Calculated properties

α-FeSi2 on an AlGaAs2(001) substrate by r2SCAN with HSE06 band edges (remark: this method failed a lab check: a barrier's change between two contacts on one III–V crystal; this method failed a lab check: a barrier's change between two nitrides or other such compounds on Si or Ge) => n-type SBH 1.05 eV, p-type SBH 0.69 eV
NdHg(110) on top of ZnO(11-20) by r2SCAN+rVV10 => minimum interfacial distance 2.28 Å, dipole potential step across the interface -0.85 eV
HfC(110) (rock salt type) with an Ag(001) overlayer by r2SCAN+rVV10 => interfacial separation 2.11 Å
Ba2SnO4(001)/BAs(100) by r2SCAN+rVV10 with HSE06 band edges => valence-band offset (Ba2SnO4 minus BAs) -3.80 eV, conduction-band offset (Ba2SnO4 minus BAs) -1.14 eV
Ni3Ge(110) on top of ZnSe(110) by r2SCAN+rVV10 (remark: this method failed a lab check: work of separation) => ideal work of separation 2.00 J m-2
YSn3 on an AlGaN2(0001) substrate by r2SCAN with HSE06 band edges (remark: this method failed its lab check) => n-type SBH 2.16 eV, p-type SBH 2.02 eV
TiO2(101) (I4_1/amd)/KLuS2(0001) by r2SCAN+rVV10 with HSE06 band edges => valence-band offset (TiO2 minus KLuS2) -3.15 eV, conduction-band offset (TiO2 minus KLuS2) -2.84 eV
Ta4AlC3(0001) on top of La2SiO5(010) by r2SCAN+rVV10 => minimum interfacial distance 1.80 Å, dipole potential step across the interface 1.56 eV
P63/mmc MoSe2(0001) on F-43m BeTe(110) by r2SCAN+rVV10 with HSE06 band edges => valence-band offset (MoSe2 minus BeTe) 0.16 eV, conduction-band offset (MoSe2 minus BeTe) -0.82 eV
AlInP2(100) [zincblende (110)]/InN(11-20) by r2SCAN+rVV10 with HSE06 band edges => valence-band offset (AlInP2 minus InN) 0.99 eV, conduction-band offset (AlInP2 minus InN) 2.49 eV
R-3c LaCuO3(01-12) on P-3m1 Mg3Sb2(0001) by r2SCAN+rVV10 => minimum interfacial distance 1.92 Å, dipole potential step across the interface 2.72 eV
SrTi0.25Zr0.75O3/KTaO3 heterostructure, (001) orientation, at the in-plane lattice constant of BaTiO3 by a dielectric-dependent hybrid + SOC (remark: this method failed a lab check: barrier for electrons) => conduction-band offset (KTaO3 minus SrTi0.25Zr0.75O3) -1.048 eV
3C-SiC with an amorphous Sr0.7Ti0.3O1.3 overlayer by r2SCAN with hybrid band edges (remark: a learned potential made the glass; this method failed its lab check) => conduction-band offset (Sr0.7Ti0.3O1.3 minus 3C-SiC) 2.856 eV, valence-band offset (3C-SiC minus Sr0.7Ti0.3O1.3) 0.379 eV
crystalline W3Nb/amorphous HfSiO4, with 2 interfacial O atoms per nm² by r2SCAN (remark: a learned potential made the glass) => vacuum work function of the separated metal slab 4.735 eV, unrelaxed W_sep 1.714 J m-2
GaN with an amorphous Ba0.5P0.5O1.5N0.17 overlayer by r2SCAN with hybrid band edges (remark: a learned potential made the glass; this method failed a lab check: barrier for electrons) => conduction-band offset (Ba0.5P0.5O1.5N0.17 minus GaN) 3.318 eV
SrGeO3/Pb0.5Sr0.5GeO3 heterostructure, (001) orientation, at the in-plane lattice constant of Pb0.5Sr0.5GeO3 by a dielectric-dependent hybrid + SOC (remark: this method failed a lab check: barrier for electrons) => conduction-band offset (Pb0.5Sr0.5GeO3 minus SrGeO3) -0.340 eV